Computed values

quartz (silicon dioxide) (P3₂21, No. 154), defect pair of H at an interstitial site and F at an interstitial site, μ_tot(q = -1) = 1 μB, μ_tot(q = -2) = 0 μB / HSE06 + one-dimensional multiphonon theory (remark: one charge is never the lowest (negative U); the pair isn't bound at some charges; the repulsion is overstated; such values missed their lab check badly, and real capture can be far faster) / direct multiphonon capture cross-section at 300 K (electron capture at charge -1): 4.6e-18 cm² / direct multiphonon capture cross-section at 150 K (electron capture at charge -1): 2.2e-19 cm² / direct multiphonon capture cross-section at 450 K (electron capture at charge -1): 1.7e-17 cm² / direct multiphonon capture coefficient at 300 K (electron capture at charge -1): 7.6e-11 cm³/s / activation energy of the capture cross-section near 300 K (electron capture at charge -1): 0.09 eV
rhombohedral bismuth(III) telluride, H at an interstitial site / r²SCAN+rVV10 with HSE06 band edges (remark: a lower state may be missing; this method missed its lab check) / highest stable charge: 1 e / lowest stable charge: -1 e